Computed values

1. silicon dioxide (P3₁21, No. 152), α-quartz, uniaxial compression along [0001], all other stress components relaxed: r²SCAN (remark: past the first instability in r2SCAN) relative volume change at 24% compressive strain -3.5 %
2. (2×2)-O_hcp/Ru(0001) at θ_O = 0.25, reacted B2H6 (split into B2H5 (on Ru) and H (on Ru)), surface concentration Γ = 0.99 nm⁻²: r²SCAN on r²SCAN+rVV10 geometries (remark: other products may be lower) surface work function in the presence of the adsorbate 5.11 eV
3. pristine (1̄11) facet of monoclinic-phase HfO₂, ordered monolayer of the phosphonic acid C6H6F9O3P (R-PO(OH)2 → RPO3H* + H*, R = 1H,1H,2H,2H-perfluorohexyl, H* on a surface anion), 2.29 × 10¹⁴ molecules/cm², 1 per cell: optB88-vdW on rev-vdW-DF2 geometries (remark: not checked against measurements; protons moved, so the layer isn't quite the equation's product) energy of reaction per attached molecule starting from the unfunctionalised substrate and the gas (negative if downhill) -4.39 eV
4. Mo(111) with an adlayer of Al atoms, surface cell area 1.2 nm²: optB88-vdW//rev-vdW-DF2 (remark: not checked against measurements; at best metastable in rev-vdW-DF2) average formation energy per adsorbate at a coverage of 17.5 nm⁻², relative to bulk Al -0.76 eV
5. Si(100)-(2×1), with one OH and one H on each dimer, and every OH on the same side of the row, F atom (bonded to 2 Si of the surface) of reacted NF3 (split into N (on Si) and 3 × F (on Si)), coverage 0.85 per nm²: HSE06 ΔSCF on r²SCAN+rVV10 geometries (remark: other products may be lower) EB(F 1s) (adsorbate-free surface E_vac = 0, calibrated to one experimental line) 691.74 eV
6. amorphous InGaZnO4 with 6.9 OH per nm², surface Zn atom (bonded to 4 O; 2.5 Å below the adsorbate-free surface's top heavy atom) beside intact adsorbed SiMe2(NMe2)2, coverage 0.86 per nm²: r²SCAN ΔSCF on r²SCAN+rVV10 geometries (remark: its lab check passed, but had no case like this; one small patch, and a learned potential made the glass; the surface is metastable, as it has a lower form; its calibration, in a metal, may not carry over; a bond of the surface opens) EB(Zn 2p3/2) (adsorbate-free surface E_vac = 0, calibrated to one experimental line) 1025.80 eV
7. 180° domain wall on the (010) plane of Pca2_1 ZrO₂, locally Pbca wall with reversed tetragonal pattern and polar layers in register, biaxial strain -3% across the polar axis: r²SCAN+rVV10 avg. Zr bond length, mid-domain 2.135 Å, lav(Zr), domain wall 2.133 Å, mean Zr bond length at the transition state for domain-wall motion 2.121 Å
8. silver at the Σ27 (115)[11̄0] symmetric tilt boundary in face-centered cubic copper, solute replacing Cu at 2.0 Å from the GB plane, coverage of 1 atom per 1.00 nm²: r²SCAN (remark: this method missed its lab check) segregation energy from substitutional solution in bulk copper (negative when the solute is bound) -0.15 eV